a-SiO₂ (4.1 OH/nm²), tris(acetylacetonato)ruthenium adsorbed on a full inhibitor layer of (dimethylamino)trimethylsilane (bound by SiMe3(NMe2) + H* → SiC3H9* + C2H7N; 2.8 per nm²), supercell area of 1.45 nm² / transition-state theory on HSE06-D3(BJ)//r2SCAN+rVV10 (remark: not checked against measurements; crowded by its periodic images; one patch of a glass that a learned potential made; the slab has a lower form; with estimated vibrations) / Arrhenius activation energy of molecular desorption (250 °C): 0.85 eV / log10 of the rate constant of molecular desorption in s⁻¹ (150 °C): 9.1 / log10 of the rate constant of molecular desorption in s⁻¹ (250 °C): 11.1 / log10 of the rate constant of molecular desorption in s⁻¹ (350 °C): 12.4